Computed values

Mo2Co3Ag (P-6m2) (on the lattice of Mo2Co3Ni) was studied in PBEsol (remark: doubtful: the cells may be in different spin or electronic states, so their differences needn't come from the stated change), where its min. optical phonon freq. at Γ (imag. as negative) equals 72.54 cm-1.

Within PBEsol, Lu3AuO6 (P-1) (with the lattice vectors of Lu3CuO6) is found to have a min. optical phonon freq. at Γ (imag. as negative) of 73.08 cm-1.